Calculated properties

Formula, Symmetry, Functional, Result
potassium barium chromium telluride (KBa2CrTe5), No. 11, r²SCAN+rVV10, density 5.52 g/cm³; cohesive energy 3.67 eV/atom; states at Fermi level 0.192 per eV per atom
strontium yttrium tungsten oxide (Sr2YWO6), No. 14, r²SCAN, density 6.49 g/cm³; energy above competing phases 47 meV/atom; cohesive energy 6.38 eV/atom